Simulation summary

r²SCAN gives NaCl-type ZrAs a unscreened plasma energy of free electrons of 6.13 eV, a lowest plasmon of 18.61 eV, a sunlight absorbed by an opaque piece of 44 %, a daylight through a 10 nm film of 38 % and a mean interband ε2 from 800 to 2500 nm of 12.
r²SCAN gives Hf2Hg [I4/mmm] a colour CIELAB (L*) of 75, a colour CIELAB (a*) of 1, a colour CIELAB (b*) of -4 and a colour CIELAB (C*) of 4.
r2SCAN+rVV10 predicts that trigonal SnSb₄Te₇ [P-3m1, trigonal] has an electrons per atom (filled shells, Sn 5s) of 1.9, a band centre from the valence band top (filled shells, Sn 5s) of -6.38 eV, an electrons per atom (filled shells, Sn 5p) of 2.0, an electrons per atom (filled shells, Sb 5s) of 1.9, a band centre from the valence band top (filled shells, Sb 5s) of -9.24 eV and an electrons per atom (filled shells, Sb 5p) of 2.8.
HSE gives orthorhombic CsCoUS₃ [Cmcm, orthorhombic] a calculated band gap of 1.8 eV.
r2SCAN+rVV10 gives hexagonal Sn₂TaS₂ [P6₃/mmc, hexagonal] a resistivity times mean free path along worst axis of 259 ×10⁻¹⁶ Ω m².
r²SCAN gives orthorhombic Pd₅Au₆In [Cmmm, orthorhombic] a plasma frequency of 5.63 eV, a rms Fermi velocity of 7.35 ×10⁵ m/s, a resistivity times mean free path of 12.4 ×10⁻¹⁶ Ω m², a lowest plasma frequency of 5.62 eV, a highest plasma frequency of 5.65 eV and a resistivity times mean free path along best axis of 12.0 ×10⁻¹⁶ Ω m².
As measured, Zr2Ni (I4/mcm) has a C11 of 154.77 GPa (single crystal, 293 K), a C12 of 128.2 GPa (single crystal, 293 K), a C13 of 85.7 GPa (single crystal, 293 K), a C33 of 144.8 GPa (single crystal, 293 K), a C44 of 23.99 GPa (single crystal, 293 K) and a C66 of 9.66 GPa (single crystal, 293 K). r²SCAN predicts that C16 Zr₂Ni [I4/mcm, tetragonal] has an elastic constant (C11) of 165 GPa, an elastic constant (C12) of 136 GPa, an elastic constant (C13) of 89.0 GPa, an elastic constant (C33) of 160 GPa, an elastic constant (C44) of 24.2 GPa and an elastic constant (C66) of 4.9 GPa.
r2SCAN+rVV10 predicts that Sr3GeSe4 [Pmn21] has an electron density of states mass of 1.3 m_e, an effective density of conduction states at 300 K of 3.9e+19 per cm³, a distance to the next conduction band of 0.00 eV, a hole mass of 0.80 m_e, a hole density of states mass of 1.5 m_e and an effective density of valence states at 300 K of 4.6e+19 per cm³.
r2SCAN+rVV10 gives orthorhombic ordered AgTe₀.₅SeS₀.₅ [Cmc2₁, orthorhombic] a formation energy of 0.0 eV/atom.
r2SCAN+rVV10 gives triclinic C₁₆H₁₁FeNO₅S₂ [P-1, triclinic] a mean Bader basin volume (N) of 15.7 Å³, a mean Bader basin volume (H) of 6.1 Å³, a mean Bader basin volume (Fe) of 9.4 Å³, a mean Bader basin volume (C) of 9.9 Å³, a mean Bader basin volume (O) of 18.8 Å³ and a mean Bader basin volume (S) of 25.5 Å³.
r²SCAN predicts that monoclinic YIr₃P₂ [C2/m, monoclinic] has a mean Bader charge (Y) of 1.83 e, a mean Bader charge (Ir) of -0.50 e and a mean Bader charge (P) of -0.17 e.
r²SCAN predicts that cubic Rb₃Pb₄F₁₂ [Im-3, cubic] has a states at the Fermi level per eV per atom of its element (Pb 6s) of 0.31, a states at the Fermi level per eV per atom of its element (Pb 6p) of 0.026 and a states at the Fermi level per eV per atom of its element (F 2p) of 0.14.